compound	symmetry	case	method	result
Mn2CuSnS4	I-42m	-	PBEsol+DMFT	long-time d-shell moment in the paramagnet (maximum over sites) 4.196 μ_B; largest equal-time local magnetic moment of any d shell 4.268 μ_B
trigonal Cd1 Cl6 Cs1 Y1	P312	-	PBEsol	volume 34.2 Å³/atom
trigonal C6 Ta3 Ti2 W1	P-3m1	-	sX-LDA	electronic DOS in a window of about ±0.4 eV centered on the Fermi energy 0.276 states/eV per atom
rhombohedral C3H12InN	R3m	-	HSE06+D3(BJ)	calculated direct gap E_g,dir 5.944 eV
orthorhombic Mo1 Ni2 Ru3	Amm2	ε_[100] = +1%, uniaxial	MACE-MPA-0 (machine-learned potential)	volume 13.4 Å³/atom
rhombohedral Al1 B5 N4 P2	R3	-1% equibiaxial strain in (0001)	HSE06	CBM effective mass 0.64 m0
rhombohedral Co2 Cu3	R-3m	-	PET-OMat-S (machine-learned potential)	bulk modulus K 161 GPa
tetragonal Cu1 O1 Sc3	P4/mbm	-	LDA	lowest zone-centre optic mode frequency (negative when imaginary) 93.95 cm-1